Relaxed structures from a DFT study of an O vacancy holding one H in amorphous Sn-Zn oxide (Sn:Zn = 1:1)

They can include metastable forms and reference structures, such as a clean host or a free molecule. Learned potentials proposed many of the starting structures, and made any amorphous part.

A periodic cell (HO92Sn31Zn31, charge +1), relaxed in r2SCAN:
155
Lattice="12.4516 0 0 0 12.4516 0 0 0 12.4516" pbc="T T T"
O 4.63 7.105 0.131
O 7.132 4.828 0.228
Zn 8.87 7.725 0.329
O 2.068 3.931 0.356
Sn 4.102 11.942 0.441
Zn 2.129 9.666 0.54
Zn 11.949 8.375 0.556
Zn 5.486 8.91 0.594
O 10.216 9.089 0.638
O 6.064 11.274 0.671
O 10.13 6.254 0.831
O 3.686 1.424 0.885
O 9.396 3.159 0.898
O 7.073 7.728 1.192
O 11.978 4.422 1.288
Sn 5.869 5.93 1.284
O 0.521 6.82 1.321
O 7.177 1.566 1.42
O 0.774 0.733 1.466
Sn 0.702 2.788 1.454
O 4.626 4.301 1.629
Sn 7.703 11.912 1.667
O 9.686 12.126 2.044
O 8.153 9.97 2.281
O 12.243 10.309 2.323
O 3.546 11.593 2.345
O 2.323 9.007 2.424
Sn 10.223 10.135 2.377
Sn 11.412 6.089 2.529
Zn 1.956 7.088 2.549
O 5.361 9.436 2.46
Zn 8.861 3.936 2.584
Zn 3.107 0.986 2.863
Zn 0.199 12.079 2.941
O 2.153 2.88 2.972
Zn 10.317 1.207 3.127
O 11.864 2.498 3.125
O 5.867 6.675 3.147
O 6.993 4.116 3.16
O 11.186 7.981 3.182
Sn 6.996 8.548 3.171
Sn 6.732 2.004 3.401
O 2.99 5.77 3.388
O 4.724 2.067 3.525
O 9.974 5.09 3.492
Sn 3.774 9.924 3.509
O 6.949 12.419 3.5
Sn 3.823 3.92 3.61
Zn 0.387 9.05 3.808
O 8.806 2.221 3.863
O 1.562 0.433 4.133
O 8.18 7.252 4.19
O 11.258 0.043 4.306
O 12.421 5.491 4.287
Zn 11.238 3.918 4.432
O 9.87 9.941 4.383
Zn 0.908 2.24 4.455
Sn 6.872 5.629 4.609
Zn 9.919 7.965 4.748
O 4.434 8.392 4.744
O 1.582 7.717 4.822
O 4.918 5.086 5.001
O 6.77 9.634 4.968
Sn 3.456 6.674 5.14
O 3.303 10.966 5.123
Zn 7.157 11.546 5.234
O 6.648 2.168 5.439
O 0.155 10.273 5.368
O 3.398 3.011 5.521
Sn 10.701 11.232 5.702
O 8.122 4.613 5.828
Sn 1.417 11.888 5.848
Zn 4.717 1.649 5.885
Sn 8.549 2.658 5.874
O 10.522 2.94 5.963
Sn 0.382 6.527 6.043
O 0.714 3.068 6.123
O 11.13 7.584 6.192
O 2.175 5.537 6.254
Sn 5.874 8.576 6.414
O 8.777 11.834 6.404
O 6.664 6.684 6.471
O 5.683 12.346 6.467
O 2.878 0.614 6.752
O 12.146 12.331 6.92
O 4.172 7.238 6.965
Sn 2.441 3.748 7.098
Sn 3.99 11.426 7.087
Zn 8.546 5.663 7.318
Zn 0.161 9.533 7.297
O 10.471 9.963 7.346
O 1.985 10.539 7.337
Sn 11.743 3.433 7.536
O 12.147 5.379 7.556
O 4.676 9.665 7.566
O 8.233 2.018 7.748
Zn 2.971 8.573 7.716
Zn 5.317 5.897 7.778
O 1.134 7.855 7.769
O 7.324 9.284 7.806
Zn 6.679 0.846 7.952
Zn 10.508 8.051 8
O 4.103 4.431 8.177
Sn 8.791 10.867 8.235
O 9.872 4.508 8.284
O 5.115 1.791 8.546
O 8.915 7.054 8.457
O 1.179 3.329 8.6
Zn 11.658 0.495 8.695
O 10.939 2.282 8.978
Zn 1.499 11.408 9.083
O 3.491 11.577 9.119
O 7.242 11.861 9.146
Sn 8.985 3.038 9.32
O 7 4.203 9.302
Zn 11.168 5.696 9.341
O 10.133 11.957 9.324
O 0.226 9.955 9.381
O 5.7 6.998 9.484
Sn 7.63 8.172 9.472
Sn 5.124 3.452 9.648
O 11.466 7.564 9.68
Zn 3.899 0.852 9.794
O 3.111 8.486 9.773
O 9.054 9.615 9.847
O 0.821 0.542 9.918
Sn 0.951 8.056 9.931
Zn 10.959 10.292 10.343
Zn 1.247 2.657 10.359
Zn 3.735 10.215 10.405
O 3.283 2.512 10.564
O 1.984 6.392 10.71
Sn 3.99 6.777 10.687
H 6.376 9.667 10.742
O 8.492 1.751 10.821
Zn 7.401 5.473 10.766
O 9.062 4.302 10.949
O 4.489 4.85 11.042
O 11.913 4.954 10.993
Sn 6.743 11.393 11.046
Zn 9.733 0.228 11.141
O 4.987 12.329 11.09
O 7.915 7.248 11.161
O 5.775 2.66 11.529
O 0.884 8.82 11.816
O 11.29 11.673 11.769
O 0.153 2.224 11.924
Sn 0.517 0.208 11.955
O 2.186 11.547 12.069
O 8.327 11.802 12.122
Zn 1.015 5.494 12.175
Sn 7.633 2.836 12.338
Sn 10.511 4.539 12.319
O 4.015 9.877 12.26
Sn 3.931 3.221 12.442

A periodic cell (HO92Sn31Zn31, charge +1), relaxed in HSE06:
155
Lattice="12.4516 0 0 0 12.4516 0 0 0 12.4516" pbc="T T T"
O 4.644 7.098 0.113
O 7.124 4.827 0.234
Zn 8.868 7.721 0.33
O 2.077 3.92 0.371
Sn 4.1 11.94 0.44
Zn 2.133 9.669 0.518
Zn 11.948 8.379 0.606
Zn 5.473 8.906 0.598
O 10.204 9.088 0.682
O 6.06 11.301 0.68
O 10.143 6.252 0.833
O 3.704 1.42 0.878
O 9.378 3.185 0.884
O 7.069 7.727 1.197
O 11.967 4.394 1.293
Sn 5.864 5.932 1.276
O 0.522 6.794 1.331
O 7.186 1.587 1.436
O 0.757 0.736 1.464
Sn 0.707 2.78 1.454
O 4.62 4.313 1.621
Sn 7.686 11.928 1.678
O 9.661 12.132 2.053
O 8.133 9.991 2.304
O 12.212 10.306 2.337
O 3.56 11.588 2.341
O 2.327 9.009 2.415
Sn 10.2 10.163 2.384
Sn 11.425 6.066 2.528
O 5.353 9.426 2.464
Zn 8.849 3.945 2.583
Zn 1.95 7.092 2.563
Zn 3.123 0.984 2.861
Zn 0.192 12.079 2.944
O 2.164 2.872 2.965
O 11.878 2.484 3.129
O 5.867 6.668 3.129
Zn 10.307 1.207 3.157
O 6.989 4.116 3.179
O 11.206 7.942 3.181
Sn 6.988 8.547 3.163
Sn 6.733 2.016 3.413
O 2.981 5.758 3.397
O 4.732 2.091 3.524
O 9.985 5.084 3.478
Sn 3.765 9.915 3.5
O 6.953 12.441 3.506
Sn 3.821 3.924 3.605
Zn 0.351 9.044 3.823
O 8.799 2.234 3.881
O 1.558 0.416 4.141
O 8.156 7.252 4.181
O 11.236 0.014 4.31
O 12.418 5.482 4.29
Zn 11.239 3.907 4.421
O 9.892 9.922 4.379
Zn 0.93 2.234 4.452
Sn 6.853 5.639 4.604
Zn 9.923 7.939 4.723
O 4.418 8.381 4.73
O 1.574 7.7 4.817
O 4.908 5.094 4.982
O 6.752 9.623 4.962
Sn 3.446 6.671 5.134
O 3.299 10.948 5.113
Zn 7.145 11.54 5.237
O 6.653 2.169 5.443
O 0.158 10.271 5.377
O 3.396 3.027 5.529
Sn 10.705 11.208 5.708
O 8.1 4.628 5.821
Sn 1.417 11.877 5.847
Zn 4.721 1.668 5.91
Sn 8.538 2.689 5.877
O 10.504 2.962 5.968
Sn 0.375 6.518 6.033
O 0.709 3.072 6.117
O 11.124 7.553 6.186
O 2.17 5.548 6.258
Sn 5.859 8.571 6.399
O 8.783 11.792 6.412
O 6.639 6.693 6.452
O 5.679 12.346 6.481
O 2.881 0.597 6.733
O 4.161 7.241 6.945
O 12.15 12.314 6.912
Sn 2.43 3.765 7.089
Sn 3.988 11.421 7.066
Zn 8.568 5.66 7.31
Zn 0.176 9.543 7.313
O 1.99 10.549 7.333
O 10.483 9.956 7.354
Sn 11.743 3.432 7.521
O 12.157 5.366 7.546
O 4.666 9.662 7.533
O 8.237 2.048 7.745
Zn 2.967 8.565 7.72
Zn 5.294 5.908 7.778
O 1.13 7.858 7.782
O 7.297 9.284 7.817
Zn 6.696 0.845 7.964
Zn 10.518 8.036 7.996
O 4.1 4.417 8.173
Sn 8.793 10.853 8.239
O 9.88 4.514 8.287
O 8.904 7.066 8.435
O 5.141 1.808 8.557
O 1.183 3.322 8.579
Zn 11.651 0.497 8.684
O 10.933 2.289 8.949
Zn 1.526 11.413 9.087
O 3.516 11.574 9.101
O 7.263 11.86 9.164
Sn 8.988 3.059 9.319
O 6.997 4.2 9.324
O 10.13 11.949 9.32
Zn 11.212 5.68 9.351
O 0.251 9.957 9.394
O 5.679 7.005 9.482
Sn 7.635 8.169 9.454
Sn 5.123 3.462 9.654
O 11.489 7.554 9.668
Zn 3.941 0.848 9.787
O 3.116 8.481 9.782
O 9.049 9.607 9.834
O 0.815 0.531 9.92
Sn 0.956 8.063 9.941
Zn 1.274 2.624 10.333
Zn 10.978 10.315 10.329
Zn 3.796 10.201 10.377
O 3.303 2.506 10.568
O 1.992 6.411 10.717
Sn 3.99 6.773 10.684
O 8.502 1.789 10.824
Zn 7.419 5.475 10.779
H 6.363 9.69 10.761
O 9.087 4.325 10.938
O 4.47 4.847 11.033
O 11.917 4.946 11.016
Zn 9.721 0.233 11.134
O 7.895 7.27 11.148
Sn 6.747 11.398 11.056
O 4.991 12.311 11.094
O 5.775 2.678 11.539
O 0.865 8.807 11.826
O 11.296 11.695 11.76
O 0.193 2.216 11.923
Sn 0.52 0.213 11.958
O 2.182 11.564 12.084
O 8.308 11.836 12.131
Zn 1.026 5.484 12.176
Sn 7.625 2.84 12.344
Sn 10.509 4.548 12.324
O 4.019 9.892 12.25
Sn 3.931 3.217 12.444

A periodic cell (HO92Sn31Zn31, net moment 1 μB), relaxed in r2SCAN:
155
Lattice="12.4516 0 0 0 12.4516 0 0 0 12.4516" pbc="T T T"
Sn 3.888 3.125 0.092
O 7.036 4.858 0.113
O 2.017 3.799 0.318
Zn 8.793 7.764 0.348
O 10.461 6.38 0.632
O 4.271 6.907 0.644
O 10.141 9.123 0.569
Sn 4.022 11.851 0.565
O 9.298 3.439 0.739
Zn 5.284 8.754 0.665
O 5.996 11.43 0.789
Zn 1.535 9.846 0.886
O 3.649 1.348 0.998
O 6.963 7.685 1.127
O 11.95 4.331 1.263
O 0.791 0.701 1.418
O 0.945 6.553 1.363
O 7.241 1.679 1.482
Sn 0.663 2.714 1.456
Sn 5.907 5.791 1.477
O 4.551 4.247 1.728
Sn 7.683 12.014 1.679
Zn 2.685 7.022 2.003
O 9.689 12.215 2.002
O 8.158 10.061 2.224
Sn 10.306 10.246 2.203
O 12.362 10.423 2.167
Zn 8.917 4.14 2.518
Sn 11.798 6.037 2.477
O 5.305 9.474 2.486
O 3.415 11.578 2.46
O 2.306 8.935 2.617
Zn 3.155 1.022 2.968
O 2.164 2.907 3
O 6.981 4.378 2.958
Zn 0.204 12.163 2.97
O 11.853 2.449 3.124
O 11.474 7.905 3.081
Sn 6.999 8.661 3.11
O 5.785 6.813 3.212
Zn 10.218 1.226 3.26
O 10.152 5.263 3.302
Sn 6.851 2.179 3.443
O 2.933 5.828 3.539
O 7.056 0.134 3.561
O 4.818 2.134 3.608
Zn 0.534 8.993 3.609
Sn 3.765 9.947 3.617
Sn 3.792 3.969 3.708
O 8.86 2.489 3.833
O 8.197 7.353 4.012
O 1.554 0.509 4.169
O 10.05 9.881 4.2
O 11.226 0.004 4.303
Zn 11.093 3.902 4.334
Zn 0.882 2.331 4.444
O 0.082 5.271 4.351
Zn 10.018 7.885 4.417
Sn 6.857 5.776 4.603
O 4.341 8.445 4.899
O 6.726 9.737 4.91
O 4.922 5.14 5.074
O 1.485 7.709 5.224
O 0.278 10.302 5.183
O 3.358 11.102 5.185
Zn 7.183 11.633 5.242
Sn 3.372 6.705 5.313
O 8.42 4.89 5.411
O 6.741 2.547 5.454
O 3.475 2.997 5.593
Sn 10.733 11.136 5.677
Zn 4.929 1.782 5.81
O 10.615 2.839 5.89
Sn 1.418 11.937 5.862
O 10.853 7.158 5.999
Sn 8.602 2.987 6.118
Sn 0.252 6.266 6.122
O 0.857 2.975 6.186
O 5.675 0.056 6.446
O 6.668 6.779 6.39
Sn 5.96 8.652 6.407
O 8.793 11.759 6.356
O 2.138 5.484 6.471
Zn 0.904 9.06 6.564
Zn 9.409 5.931 6.768
O 2.727 0.621 6.906
O 12.147 12.275 6.924
O 4.157 7.288 7.135
Sn 2.555 3.661 7.213
Sn 4.009 11.557 7.152
O 10.417 9.941 7.271
O 2.07 10.373 7.308
Sn 11.85 3.24 7.5
O 11.756 5.209 7.626
O 4.898 9.849 7.582
O 9.18 4.216 7.699
O 7.52 9.154 7.726
O 8.203 1.828 7.778
Zn 5.423 5.929 7.809
O 0.461 7.697 7.859
Zn 10.956 8.216 7.855
Zn 3.301 8.765 7.984
Zn 6.623 0.814 8.096
O 4.235 4.396 8.22
Sn 8.767 10.842 8.212
O 9.524 6.984 8.398
Zn 11.585 0.465 8.706
O 5.019 1.694 8.681
O 1.216 3.318 8.656
O 10.883 2.326 8.949
Zn 1.318 11.273 8.955
O 3.322 11.553 9.127
O 7.156 11.743 9.188
Sn 8.901 3.057 9.269
O 6.314 6.772 9.328
Sn 8.03 7.953 9.304
O 10.04 11.991 9.324
Zn 10.961 5.798 9.481
O 0.112 9.914 9.549
O 6.997 3.897 9.696
Sn 5.045 3.36 9.78
O 2.873 8.67 9.814
O 9.096 9.603 9.827
O 0.732 0.427 9.869
Zn 3.667 0.808 9.876
Sn 0.894 8.11 10.071
O 11.491 7.446 10.363
Zn 10.874 10.306 10.424
O 9.523 4.646 10.467
O 3.199 2.514 10.631
Zn 1.06 3.106 10.555
Zn 7.337 5.55 10.7
O 1.987 6.396 10.717
Zn 3.317 10.366 10.687
O 8.619 1.93 10.919
O 12.195 4.736 10.931
Sn 3.935 6.753 10.965
H 6.398 9.569 11.015
Zn 9.649 0.259 11.145
O 8.247 7.179 11.096
Sn 6.601 11.291 11.105
O 4.789 12.165 11.126
O 4.463 4.79 11.183
O 5.664 2.494 11.665
O 11.182 11.702 11.824
Sn 0.442 0.213 11.877
O 0.005 2.187 11.938
O 0.806 8.705 12.026
O 2.079 11.478 12.102
O 8.184 11.927 12.102
Sn 10.625 4.565 12.171
Zn 1.107 5.493 12.199
Sn 7.523 2.864 12.337
Zn 11.542 7.926 12.368
O 3.901 9.824 12.44

A periodic cell (HO92Sn31Zn31, net moment 1 μB), relaxed in HSE06:
155
Lattice="12.4516 0 0 0 12.4516 0 0 0 12.4516" pbc="T T T"
Sn 3.89 3.114 0.099
O 7.016 4.862 0.122
O 2.029 3.782 0.34
Zn 8.784 7.764 0.344
O 10.474 6.369 0.633
O 4.271 6.901 0.646
O 10.131 9.114 0.616
Sn 4.029 11.845 0.567
O 9.286 3.466 0.718
Zn 5.278 8.746 0.676
O 5.999 11.449 0.796
Zn 1.507 9.867 0.89
O 3.664 1.338 0.994
O 6.959 7.68 1.14
O 11.948 4.309 1.263
O 0.783 0.702 1.413
O 0.943 6.526 1.375
O 7.252 1.699 1.482
Sn 0.67 2.705 1.456
Sn 5.899 5.787 1.484
O 4.547 4.248 1.728
Sn 7.677 12.028 1.681
Zn 2.669 7.018 2.028
O 9.676 12.213 2.001
O 8.143 10.08 2.244
Sn 10.286 10.262 2.215
O 12.336 10.43 2.173
Zn 8.91 4.142 2.512
Sn 11.801 6.019 2.479
O 5.3 9.464 2.496
O 3.434 11.57 2.459
O 2.3 8.943 2.622
Zn 3.163 1.016 2.963
O 2.182 2.898 3.002
O 6.975 4.383 2.962
Zn 0.193 12.172 2.972
O 11.871 2.44 3.127
O 11.488 7.874 3.086
Sn 6.997 8.663 3.104
O 5.788 6.808 3.204
Zn 10.212 1.229 3.266
O 10.16 5.253 3.29
Sn 6.862 2.192 3.441
O 7.067 0.154 3.555
O 4.835 2.153 3.616
O 2.94 5.817 3.556
Zn 0.516 9 3.604
Sn 3.761 9.936 3.614
Sn 3.799 3.967 3.711
O 8.86 2.502 3.823
O 8.184 7.361 4.005
O 1.552 0.491 4.176
O 10.065 9.874 4.196
Zn 11.095 3.893 4.326
O 11.203 12.442 4.303
Zn 0.907 2.321 4.446
O 0.074 5.274 4.357
Zn 10.019 7.871 4.399
Sn 6.85 5.784 4.595
O 4.335 8.435 4.893
O 6.717 9.734 4.902
O 4.924 5.139 5.058
O 1.491 7.695 5.232
O 0.275 10.299 5.185
O 3.349 11.078 5.178
Zn 7.177 11.635 5.235
Sn 3.372 6.702 5.316
O 6.763 2.534 5.449
O 8.398 4.898 5.413
O 3.48 3.007 5.607
Sn 10.731 11.129 5.676
Zn 4.944 1.795 5.814
O 10.595 2.868 5.905
Sn 1.413 11.917 5.858
O 10.857 7.15 5.99
Sn 8.593 3.011 6.134
Sn 0.251 6.27 6.117
O 0.857 2.982 6.185
O 6.646 6.792 6.365
Sn 5.961 8.655 6.392
O 8.79 11.738 6.358
O 5.658 0.054 6.458
O 2.132 5.488 6.468
Zn 0.912 9.052 6.561
Zn 9.42 5.93 6.767
O 2.715 0.587 6.897
O 12.148 12.262 6.91
O 4.147 7.281 7.126
Sn 3.999 11.541 7.134
Sn 2.553 3.682 7.209
O 10.418 9.945 7.264
O 2.078 10.364 7.302
Sn 11.858 3.251 7.488
O 11.752 5.207 7.611
O 4.897 9.844 7.554
O 9.134 4.235 7.707
O 7.512 9.151 7.725
O 8.196 1.853 7.785
Zn 5.418 5.941 7.815
Zn 10.957 8.213 7.833
O 0.454 7.692 7.853
Zn 3.318 8.757 8.002
Zn 6.632 0.806 8.104
O 4.231 4.389 8.227
Sn 8.764 10.829 8.205
O 9.53 6.991 8.397
O 1.221 3.324 8.639
Zn 11.574 0.472 8.691
O 5.042 1.71 8.698
O 10.874 2.339 8.911
Zn 1.336 11.279 8.945
O 3.344 11.545 9.118
O 7.168 11.734 9.197
Sn 8.895 3.075 9.271
O 6.339 6.782 9.31
Sn 8.039 7.951 9.291
O 10.032 11.987 9.309
Zn 10.966 5.802 9.486
O 0.139 9.909 9.552
O 6.992 3.897 9.728
Sn 5.043 3.368 9.79
O 2.871 8.652 9.826
O 9.107 9.594 9.801
O 0.718 0.414 9.866
Zn 3.707 0.803 9.872
Sn 0.895 8.116 10.091
O 11.512 7.437 10.377
Zn 10.891 10.336 10.381
Zn 1.066 3.096 10.541
O 9.54 4.643 10.466
O 3.216 2.512 10.64
Zn 7.316 5.57 10.706
O 1.975 6.402 10.739
Zn 3.332 10.359 10.682
O 8.62 1.954 10.919
O 12.193 4.717 10.943
Sn 3.906 6.736 10.995
H 6.413 9.587 11.024
Zn 9.637 0.261 11.133
O 8.241 7.195 11.086
Sn 6.604 11.299 11.111
O 4.801 12.16 11.135
O 4.449 4.792 11.182
O 5.663 2.514 11.678
O 11.19 11.718 11.803
Sn 0.448 0.212 11.87
O 0.04 2.175 11.937
O 0.804 8.704 12.037
O 2.08 11.487 12.11
O 8.169 11.949 12.105
Sn 10.628 4.571 12.171
Zn 1.099 5.468 12.211
Sn 7.52 2.877 12.332
Zn 11.534 7.934 12.382
O 3.922 9.839 12.433

A periodic cell (HO92Sn31Zn31, charge -1), relaxed in r2SCAN:
155
Lattice="12.4516 0 0 0 12.4516 0 0 0 12.4516" pbc="T T T"
Zn 11.562 7.929 0.004
O 3.831 9.818 0.037
Sn 3.87 3.122 0.122
O 7.008 4.883 0.105
O 2.006 3.821 0.329
Zn 8.782 7.792 0.338
O 10.13 9.149 0.562
Sn 4.007 11.866 0.594
O 9.282 3.485 0.692
O 10.447 6.392 0.659
O 4.253 6.872 0.721
Zn 5.221 8.717 0.671
O 5.973 11.456 0.797
Zn 1.623 9.818 0.887
O 3.612 1.351 1.029
O 6.947 7.709 1.109
O 11.943 4.336 1.254
O 0.931 6.579 1.333
O 0.756 0.712 1.43
Sn 0.655 2.723 1.447
O 7.258 1.715 1.471
Sn 5.894 5.795 1.482
Sn 7.664 12.051 1.661
O 4.564 4.223 1.757
Zn 2.675 6.992 2.023
O 9.671 12.262 1.962
O 8.147 10.102 2.202
Sn 10.294 10.302 2.177
O 12.351 10.433 2.159
Zn 8.928 4.132 2.485
Sn 11.81 6.027 2.487
O 5.289 9.472 2.484
O 3.388 11.567 2.479
O 2.295 8.92 2.638
Zn 3.137 1.017 2.989
O 2.165 2.923 2.993
O 6.993 4.378 2.951
Zn 0.215 12.152 2.977
O 11.837 2.486 3.125
O 11.51 7.896 3.082
Sn 7.008 8.678 3.074
Zn 10.213 1.257 3.228
O 5.805 6.825 3.211
O 10.156 5.256 3.289
Sn 6.849 2.186 3.446
O 7.043 0.143 3.55
O 4.813 2.106 3.617
O 2.936 5.807 3.566
Zn 0.508 9.053 3.621
Sn 3.76 9.925 3.633
Sn 3.814 3.962 3.718
O 8.855 2.499 3.83
O 8.242 7.365 3.922
O 11.197 0.006 4.247
O 1.538 0.537 4.171
O 10.041 9.897 4.165
Zn 0.874 2.383 4.415
Zn 11.055 3.923 4.367
O 0.089 5.261 4.369
Zn 10.039 7.906 4.396
Sn 6.92 5.794 4.559
O 4.358 8.418 4.923
O 6.731 9.739 4.885
O 4.974 5.151 5.071
O 1.541 7.707 5.245
O 0.257 10.327 5.2
O 3.346 11.064 5.185
Zn 7.154 11.643 5.237
Sn 3.404 6.677 5.334
O 8.467 4.884 5.378
O 6.718 2.5 5.468
O 3.507 3.036 5.582
Sn 10.714 11.163 5.644
Zn 4.843 1.666 5.789
O 10.586 2.877 5.932
Sn 1.366 12.035 5.897
O 10.874 7.168 5.967
Sn 8.562 2.994 6.142
Sn 0.266 6.287 6.133
O 0.9 2.925 6.19
O 6.77 6.808 6.313
O 8.765 11.792 6.337
Sn 5.988 8.645 6.384
O 2.153 5.473 6.498
O 5.647 12.429 6.469
Zn 1.086 9.076 6.572
O 2.842 0.684 6.807
Zn 9.475 5.917 6.77
O 12.055 12.423 6.86
O 4.286 7.165 7.149
Sn 2.6 3.646 7.222
O 10.365 9.981 7.223
Sn 3.941 11.468 7.16
O 1.934 10.597 7.268
Sn 11.899 3.194 7.493
O 11.722 5.165 7.588
O 4.841 9.746 7.595
O 8.988 4.261 7.731
Zn 5.594 5.794 7.706
O 7.519 9.165 7.711
O 8.2 1.807 7.797
O 0.484 7.677 7.815
Zn 11.048 8.328 7.823
Zn 6.596 0.804 8.073
O 4.297 4.362 8.229
Sn 8.745 10.868 8.199
O 9.667 7.033 8.37
Zn 3.634 8.395 8.354
Zn 11.57 0.418 8.71
O 5.035 1.697 8.728
O 1.246 3.308 8.658
O 10.89 2.33 8.938
Zn 1.282 11.092 9.041
O 6.6 6.583 9.137
O 3.324 11.579 9.109
Sn 8.118 7.922 9.244
O 7.119 11.735 9.183
Sn 8.922 3.034 9.279
O 9.997 12.012 9.333
Zn 11.001 5.789 9.445
O 12.315 9.814 9.433
O 2.539 9.04 9.643
Sn 5.042 3.342 9.839
O 9.054 9.623 9.818
O 0.694 0.297 9.872
Zn 3.647 0.809 9.861
O 7.032 3.779 9.914
Sn 0.817 8.122 10.097
O 9.552 4.665 10.438
O 11.497 7.34 10.481
Zn 10.789 10.294 10.507
Zn 1.098 3.119 10.573
O 3.165 2.485 10.655
Zn 7.424 5.555 10.686
O 2.029 6.533 10.748
Zn 3.325 10.431 10.721
O 8.678 1.924 10.945
O 12.233 4.708 10.925
Sn 4.047 6.751 10.971
H 6.338 9.559 11.036
O 8.253 7.224 11.083
Sn 6.577 11.273 11.096
O 4.748 12.125 11.134
Zn 9.643 0.259 11.168
O 4.409 4.736 11.236
O 5.624 2.429 11.719
Sn 0.425 0.197 11.89
O 0.027 2.171 11.92
O 11.155 11.698 11.863
O 0.723 8.849 12.005
O 2.083 11.518 12.118
O 8.159 11.907 12.088
Sn 10.64 4.606 12.153
Zn 1.146 5.53 12.152
Sn 7.5 2.893 12.282

A periodic cell (HO92Sn31Zn31, charge -1), relaxed in HSE06:
155
Lattice="12.4516 0 0 0 12.4516 0 0 0 12.4516" pbc="T T T"
Zn 11.546 7.948 0.01
Sn 3.873 3.117 0.124
O 6.989 4.882 0.113
O 3.821 9.83 0.053
O 2.014 3.801 0.343
Zn 8.769 7.789 0.337
O 10.112 9.135 0.618
Sn 4.015 11.866 0.597
O 9.271 3.507 0.679
O 10.464 6.379 0.656
O 4.253 6.86 0.73
Zn 5.197 8.702 0.69
O 5.974 11.466 0.799
Zn 1.67 9.816 0.867
O 3.639 1.345 1.026
O 6.941 7.703 1.124
O 11.936 4.312 1.261
O 0.756 0.714 1.422
Sn 0.661 2.715 1.448
O 0.935 6.541 1.351
O 7.263 1.727 1.473
Sn 5.883 5.787 1.489
Sn 7.655 12.059 1.665
O 4.559 4.22 1.76
Zn 2.667 6.977 2.046
O 9.654 12.254 1.965
O 8.13 10.117 2.227
Sn 10.274 10.312 2.198
O 12.315 10.441 2.168
Zn 8.922 4.136 2.483
Sn 11.813 6.011 2.486
O 5.286 9.462 2.496
O 3.408 11.56 2.477
O 2.298 8.924 2.64
Zn 3.142 1.011 2.985
O 2.181 2.91 2.996
O 6.986 4.38 2.957
Zn 0.2 12.162 2.975
O 11.856 2.471 3.128
O 11.52 7.867 3.086
Sn 7.005 8.676 3.07
Zn 10.206 1.255 3.235
O 5.807 6.815 3.204
O 10.162 5.25 3.282
Sn 6.859 2.197 3.446
O 7.051 0.162 3.545
O 4.828 2.123 3.63
O 2.942 5.792 3.583
Zn 0.491 9.065 3.596
Sn 3.759 9.915 3.632
Sn 3.818 3.957 3.723
O 8.855 2.51 3.821
O 8.221 7.369 3.927
O 1.533 0.514 4.177
O 10.048 9.886 4.17
O 11.171 12.441 4.251
Zn 0.896 2.364 4.421
Zn 11.065 3.912 4.353
O 0.081 5.268 4.372
Zn 10.037 7.886 4.379
Sn 6.905 5.797 4.558
O 4.356 8.407 4.916
O 6.723 9.736 4.878
O 4.971 5.146 5.059
O 1.551 7.693 5.248
O 0.255 10.324 5.197
O 3.349 11.045 5.175
Zn 7.151 11.644 5.232
Sn 3.404 6.674 5.336
O 8.437 4.89 5.389
O 6.743 2.496 5.464
O 3.506 3.044 5.599
Sn 10.716 11.15 5.647
Zn 4.864 1.69 5.795
O 10.573 2.9 5.937
Sn 1.362 12.011 5.893
O 10.872 7.156 5.96
Sn 0.267 6.293 6.125
O 0.89 2.94 6.19
Sn 8.561 3.014 6.152
O 6.737 6.818 6.297
O 8.764 11.767 6.342
Sn 5.987 8.649 6.368
O 2.147 5.477 6.494
O 5.638 12.437 6.476
Zn 1.082 9.07 6.56
O 2.826 0.657 6.79
Zn 9.479 5.918 6.771
O 12.061 12.396 6.851
O 4.263 7.165 7.143
Sn 3.938 11.469 7.138
Sn 2.588 3.668 7.219
O 10.373 9.981 7.227
O 1.948 10.583 7.258
Sn 11.895 3.216 7.484
O 11.733 5.175 7.585
O 4.845 9.754 7.56
O 8.99 4.269 7.733
Zn 5.571 5.814 7.722
O 7.512 9.16 7.71
O 8.195 1.836 7.8
O 0.475 7.679 7.8
Zn 11.04 8.308 7.799
Zn 6.609 0.798 8.084
O 4.283 4.351 8.238
Sn 8.742 10.853 8.192
Zn 3.641 8.423 8.341
O 9.658 7.034 8.374
O 1.245 3.309 8.643
Zn 11.56 0.433 8.695
O 5.061 1.71 8.746
O 10.881 2.342 8.907
Zn 1.302 11.114 9.026
O 6.599 6.607 9.136
O 3.342 11.579 9.09
Sn 8.119 7.924 9.238
O 7.132 11.725 9.193
Sn 8.915 3.055 9.28
O 9.99 12.006 9.318
O 12.362 9.822 9.45
Zn 11.006 5.798 9.456
O 2.565 9.018 9.67
Sn 5.04 3.348 9.847
O 9.06 9.617 9.799
O 0.681 0.298 9.87
Zn 3.684 0.804 9.858
O 7.023 3.798 9.906
Sn 0.831 8.136 10.121
O 9.566 4.66 10.444
Zn 10.807 10.335 10.446
O 11.521 7.347 10.481
Zn 1.103 3.105 10.563
O 3.181 2.479 10.662
Zn 7.405 5.57 10.691
Zn 3.342 10.438 10.719
O 2.025 6.537 10.762
O 8.668 1.949 10.941
O 12.231 4.697 10.94
Sn 4.033 6.739 10.981
H 6.349 9.569 11.036
O 8.249 7.235 11.074
Sn 6.584 11.274 11.1
O 4.755 12.101 11.137
Zn 9.626 0.266 11.155
O 4.396 4.728 11.239
O 5.632 2.449 11.723
O 11.158 11.718 11.837
Sn 0.428 0.198 11.884
O 0.049 2.161 11.922
O 0.73 8.835 12.026
O 2.091 11.538 12.112
O 8.142 11.93 12.091
Sn 10.645 4.606 12.157
Zn 1.145 5.515 12.159
Sn 7.5 2.902 12.288
